We ran LDA on a (110) film of AuBa2P (~8 Å thick, indexed on the ordered crystal's axes) and found that its conduction band minimum below the vacuum level is 3.0 eV. We ran PBEsol on AlAgCo2 in P-6m2 and found that its volume per atom is 13 Å^3/atom. When Zr2PdSi2 in P4/mbm is calculated with r²SCAN, the a is 6.460 Å and the lattice constant c is 4.058 Å. When the (101) surface plane of Mo5W4Ta in P4/mmm (6.2 Å thin film) is calculated with PBEsol, the γ_surf is 3.9 J/m2.